RPBE on rescaled r2SCAN geometries gives a P_i center in RhAl (rhodium aluminide) (Pm-3m, cubic) (P_PH3 = P_H2 = 1 bar, solid solution only, compounds not considered) (remark: not checked against measurements; the small cell strains the interstitial, raising its energy) a log₁₀ solubility of P (P/host atomic ratio) at 100 °C of -69.0, a log₁₀ solubility of P (P/host atomic ratio) at 400 °C of -37.7 and a log₁₀ solubility of P (P/host atomic ratio) at 800 °C of -23.1.
rev-vdW-DF2 gives the reaction CHCHCHCHCH* → CHCHCCHCH* + H* on Co/Si-terminated CoSi2(110) (remark: not checked against measurements) a reaction energy E_rxn, non-interacting separate adsorbates of -0.68 eV.
r2SCAN on HSE06 geometries gives a nearest-neighbor Sn_Ga–H_i pair in α-gallium(III) nitride (charge +1, spin 1/2, about Cs symmetry, nucleus: N with 3 Ga at 1.95 to 1.97 Å and 1 Sn at 2.08 Å, 2.08 Å from the atom with the most spin) (remark: this charge is never the stable one; in a test radical the isotropic part was over 25% off the all-electron value) an a_iso(¹⁴N) of 38.2 MHz and a ¹⁴N anisotropic hyperfine constant b (A∥ = a + 2b) of 6.48 MHz.
PBE0-D3(BJ)/SMD//B3LYP-D4 with no outer waters gives the reaction of [Pb(C2H3N3)(H2O)5]²⁺ with C2H3N3 in water to give [Pb(C2H3N3)2(H2O)3]²⁺ and 2 H2O (ligand, in any protonation state: 1,2,4-triazole) (remark: the same calculation in ωB97M-V/SMD missed its lab check; the method's mean absolute error on like measurements is 10.0 log units) a log10 of the stability constant at 25 °C of 0.4.